| Crystal | Case | Functional | Remark | Passivation reaction energy (negative if exothermic) exchanging atoms with F2 molecules (Fermi level at mid-gap of GaAs) [eV] | Passivation reaction energy (negative if exothermic) from HF, releasing 1/2 H2 (Fermi level at mid-gap of GaAs) [eV] |
|---|---|---|---|---|---|
| an As vacancy with added F near the interface of Al2O3 on As-terminated GaAs(001) | 0.7 Å into the GaAs from interface 1, the upper As-terminated (001) face of GaAs against Al2O3 | HSE | one site in one model; includes a wider rearrangement of the stack; the defect moves or rebonds away from this site; its depth differs with its charge; not checked against measurements | -5.51 | -2.60 |